First-principles data

K2HgSnTe4 [I-4]
functional: a fit to the RPA's screening (on r2SCAN's bands)
range-separation parameter: 1.06 Å⁻¹

Na2TaNbO4 [P-6m2]
functional: hybrid DFT (HSE06)
average volume per atom: 10.9 Å³ per atom

GaAl3N4 [P3m1]
functional: a fit to the RPA's screening (on r2SCAN's bands)
range-separation parameter: 1.40 Å⁻¹

α-HgS [P3_121]
functional: hybrid DFT (HSE06)
computed bandgap: 2.52 eV
expt.: band gap 2.0 eV (α (cinnabar, hexagonal))

Cd2SnSiP4 [I-4]
functional: r2SCANh, of the electrons alone, at long wavelengths
birefringence magnitude: 0.003
real part of the refractive index: 3.062

MnGe2O6 [Pnnm], temperature: 300, grain: 20
functional: Boltzmann equation in r2SCAN
average frequency-normalised phonon linewidth at 300 K (Boltzmann transport, r2SCAN): 0.84 %
fraction of the phonon thermal conductivity carried by interband tunneling at 300 K (r2SCAN BTE): 1.86 %

Ni2InO4 [R-3m]
functional: hybrid DFT (HSE06)
average volume per atom: 10.9 Å³ per atom

Pb4Sn2VSbO13(100) surface [P2_1]
functional: DFT (r2SCAN)
remark: perhaps lowered by a distortion
surface energy σ: 0.91 J/m²

GdBiFe2O6 [Pmc2_1]
functional: the RPA on the spins' coupling (on r2SCAN+U's orbitals)
RPA ferromagnetic stabilization energy: -122 meV per magnetic atom

Ag2Ge2Sb2Se5S [Pc]
functional: DFT (r2SCAN)
modulus of elasticity in shear: 15 GPa
E-modulus: 37 GPa

KAlSn5 [P1], temperature: 900, bands: hse06, carriers: holes, doping: 19
functional: strained cells' levels (r2SCAN, without spin-orbit coupling)
deformation potential constant for holes: 1.7 eV

Li2Ni3TiO8 [P2_12_12_1]
functional: Boltzmann equation in r2SCAN+U
remark: without scattering by spins
lattice thermal conductivity anisotropy κ_max/κ_min at 300 K (r2SCAN+U, BTE): 1.14
lattice thermal conductivity along the least conductive direction at 300 K (BTE, r2SCAN+U): 8.40 W/m·K
average lattice thermal conductivity at 300 K from the Boltzmann transport equation with r2SCAN+U: 8.95 W/m·K